Calculated properties

Ca3MoO6 (R3)
functional: DFT-HSE06
calculated VBM–CBM gap: 4.13 eV

AlAsS3 (C2/m)
functional: optB86b-vdW
calculated VBM–CBM gap: 1.06 eV

BaMg2Ga2N4 (Cm)
functional: DFT-HSE06
calculated VBM–CBM gap: 3.20 eV

calcium dysprosium ruthenium oxide (Ca2DyRuO6) (C2/m, No. 12)
functional: DFT-HSE06
remark: 4f levels left out
calculated VBM–CBM gap: 2.40 eV